With DFT-r2SCAN, we obtain for Ac₂MnSbS₆ (space group P2₁/c) a mean Bader effective charge Q_B of Mn of 1.29 e, a mean Bader effective charge Q_B of Ac of 2.13 e, a mean Bader effective charge Q_B of Sb of 1.41 e and a mean Bader effective charge Q_B of S of -1.16 e.
Calculations on PdCu₈ intermetallic (space group I4/mmm) with DFT-r2SCAN yield an unscreened Drude plasma energy of 7.01 eV, an unscreened plasma energy (minimum over polarisation directions) of 6.56 eV, a −ε′/ε″ (633 nm) of 1.0, a solar absorptance α_s (opaque) of 24 %, a daylight transmittance of a 10 nm film of 34 % and a width of the hyperbolic frequency range of 0.00 eV.
With DFT-r2SCAN, we obtain for Ca3MgCu3 (space group Cmcm) an intensity reflection coefficient at 450 nm of 62 %, an intensity reflection coefficient at 550 nm of 78 %, an intensity reflection coefficient at 633 nm of 78 % and an intensity reflection coefficient at 650 nm of 78 %.
Calculations on HfPdCu4 (space group F-43m) with DFT-r2SCAN yield an elastic stiffness constant C11 of 272 GPa, an elastic stiffness constant C12 of 126 GPa and an elastic stiffness constant C44 of 66.9 GPa.